First-principles data

crystal & symmetry & case & method & remark & formation energy [eV] & measured \\
\hline
Mo & - & neutral lattice vacancy, 32-atom supercell, referenced to the pure elements & GGA-PBEsol & doubtful & 2.92 & Mo (Im-3m): vacancy formation energy 3 eV (monovacancy formation enthalpy, positron annihilation) \\
AuPtFe6 & No. 123 & neutral Au-on-Fe antisite defect (next to 8 Fe and 4 Pt), 32-atom supercell, referenced to the pure elements & PET-OMat-S (machine-learned potential) & - & 0.25 & - \\
InGaAs2 & P3m1 & neutral As vacancy (next to 4 In), 32-atom cell, from the pure elements & PET-OMat-S+D3(BJ) (machine-learned potential) & - & 1.89 & - \\
MoGeSi & No. 107 & neutral Ge-on-Mo antisite defect, 27-atom supercell, referenced to the pure elements & PET-OMAD-S (machine-learned potential) & - & 4.21 & - \\
Zn2SiO4 phase II & - & neutral vacant Zn site, 28-atom supercell, referenced to the pure elements & SevenNet-l3i5 (machine-learned potential) & - & 6.33 & - \\
A15 GaNb3 & - & neutral vacant Ga site, Nb-rich limit, 32-atom supercell & r²SCAN & - & 3.10 & - \\
gahnite (Al2ZnO4) & - & neutral vacant Zn site, 28-atom supercell, referenced to the pure elements & GGA-PBE & - & 6.09 & - \\
Mo4Se5S3 & Cm & neutral Se vacancy (site 5 of 5), 24-atom cell, from the pure elements & PET-OMat-S (machine-learned potential) & doubtful: it includes the strain energy of another functional's geometry & 2.71 & - \\
Zr2RuC & P63/mmc & neutral Ru interstitial, 32-atom cell, from the pure elements & DFT-LDA & doubtful: it includes the strain energy of another functional's geometry & -0.06 & - \\
tetragonal perovskite VPbO3 & - & neutral vacant O site (1-fold site), 30-atom supercell, referenced to the pure elements & GGA-PBEsol & - & 4.52 & - \\
MoW2Si6 & No. 69 & neutral H interstitial defect, 27-atom supercell, referenced to the pure elements & MACE-MPA-0 (machine-learned potential) & - & 1.20 & - \\
Mn3SeTe2 & P-3m1 & neutral Mn-on-Te antisite, 24-atom cell, from the pure elements & SevenNet-l3i5 (machine-learned potential) & - & 3.08 & - \\